We ran DFT-PBEsol on BaBSe3 [P1] (on the lattice of BaBS3) (remark: doubtful) and found that its mean electronic relative permittivity is 7.453 and its long-wavelength refractive index (mean over directions) is 2.730.